Computed values

* scandium aluminum oxide Sc6Al2O (Fm-3m, No. 225), (100) face: r²SCAN E_surf 1.30 J/m²
* LaSc4Pd5 (P4/mmm): r²SCAN average volume per atom 19.0 Å³ per atom